According to vdW-DF2, europium tin zinc telluride (Eu3SnZnTe5) (No. 160) (at 2 GPa) has a density of states N(E) averaged over approximately E_F ± 0.2 eV of 1.204 states/eV per atom, a spin polarization near the Fermi level of 88.69 % and a largest on-site spin moment of 6.588 μ_B.